First-principles data

At the HSE06 level, the (In_Hf + V_O) complex in monoclinic HfO2 (P21/c) (charge +2, spin 1/2, on the O site with 3 Hf at a mean 2.08 Å, about C1 symmetry) shows a net spin on all the Hf atoms of -0.03 electrons, a net spin on all the In atoms of 0.00 electrons and a net spin on all the O atoms of 1.03 electrons.